crystal; system; method; remark; partial charge of the reacting N atom at the transition state from Bader analysis [e]; partial charge of the reacting H atom at the transition state from Bader analysis [e]; partial charge of the reacting Ru atom at the transition state from Bader analysis [e]; partial charge of the reacting C atom at the transition state from Bader analysis [e]
NH2/NH-terminated amorphous Si3N4 (4.3 NH2/nm², 4.3 NH/nm²); "reaction N-H* + Ru(tmm)(CO)3 → N-Ru(CO)3(tmm·H)* (Ru(tmm)(CO)3 = tricarbonyl(trimethylenemethane)ruthenium) at a full inhibitor layer of hexafluoroacetylacetone (enol) (bound by Hhfac + NH2* → C5HO2F6* + NH3; 1.7 per nm²), less one molecule per cell,, 1.16 nm² cell"; r²SCAN+rVV10; "one patch of a glass that a learned potential made; the slab has a lower form"; -1.58; 0.40; 0.93; -0.12